DFT results

Compound	Case	Functional	Minimum Fe-Cu distance from the solute [angstrom]	Bader charge of solute Fe [e]	Magnetic moment of the Fe solute (Hirshfeld) [μB]	Voronoi volume of the Fe solute [Å3]
Fe at the Σ11 (113)[1-10] symmetric tilt grain boundary of fcc Cu	energetically preferred site, 0.85 nm² of boundary area per solute atom	r2SCAN	2.54	0.45	3.03	12.3